Calculated properties

r2SCAN-D4//ωB97X-D3(BJ) (ωB97X-V for some structures) run on the gas-phase protolysis RuF5 + H2O2 → Ru(OOH)F4 + HF (remark: the same calculation in ωB97M-V missed its lab check on activation energies) finished: enthalpic barrier on the quartet potential energy surface at 298 K with respect to infinitely separated reactants = 25.5 kJ mol⁻¹